First-principles data

r2SCAN gives a (001) film of ScGaAl (about 8 Å thick (on the ordered crystal's own axes), with Ge for the outermost Ga) (remark: doubtful) a near-Fermi-level density of states (DOS, window half-width ≈ 0.2 eV) of 0.607 states/eV per atom.
HISS gives ordered W$_{1.5}$Mo$_{1.5}$Al (10$\bar{1}$0) (R32, #155) (6.0 Å film) a near-Fermi-level density of states (DOS, window half-width ≈ 0.2 eV) of 0.565 states/eV per atom.
LDA predicts that CuAuPt$_4$ (110) (P4/mmm, #123) (7.8 Å film) has a near-Fermi-level density of states (DOS, window half-width ≈ 0.2 eV) of 1.245 states/eV per atom.
TASK gives AuMgSr$_2$ (110) (P4/mmm, #123) (13.4 Å film) (remark: doubtful) a near-Fermi-level density of states (DOS, window half-width ≈ 0.2 eV) of 0.872 states/eV per atom.
LDA gives BaSr4Ca (P4/mmm) a near-Fermi-level density of states (DOS, window half-width ≈ 0.2 eV) of 1.319 states/eV per atom.
AM05 gives Ag$_3$MnSe$_4$ (100) (I$\bar{4}$2m, #121) (8.8 Å film) a near-Fermi-level density of states (DOS, window half-width ≈ 0.2 eV) of 0.384 states/eV per atom, a near-E$_F$ spin polarization of 61.26 % and a largest local magnetic moment (spin contribution) of 3.443 Bohr magnetons.
r2SCAN predicts that AuGeP$_2$ (110) (I$\bar{4}$2d, #122) (3.9 Å film) has a near-Fermi-level density of states (DOS, window half-width ≈ 0.2 eV) of 0.666 states/eV per atom.
AM05 predicts that ZnCa$_3$Sr (010) (Cm, #8) (6.2 Å film) has a near-Fermi-level density of states (DOS, window half-width ≈ 0.2 eV) of 1.029 states/eV per atom.
LDA predicts that NbHf$_2$C$_3$ (10$\bar{1}$0) (P$\bar{3}$m1, #164) (11.1 Å film) has a near-Fermi-level density of states (DOS, window half-width ≈ 0.2 eV) of 0.326 states/eV per atom.
HSE06 gives a (100)-cut slab of CuRuCaSi$_2$ (about 8 Å thick, with Sr for the outermost Ca) a near-Fermi-level density of states (DOS, window half-width ≈ 0.2 eV) of 0.418 states/eV per atom.
HSE06 predicts that CuRh$_2$W (100) (I4/mmm, #139) (7.7 Å film) has a near-Fermi-level density of states (DOS, window half-width ≈ 0.2 eV) of 0.713 states/eV per atom.
r2SCAN gives Nb$_2$ZrC$_2$ (100) (Immm, #71) (4.8 Å film) a near-Fermi-level density of states (DOS, window half-width ≈ 0.2 eV) of 0.720 states/eV per atom.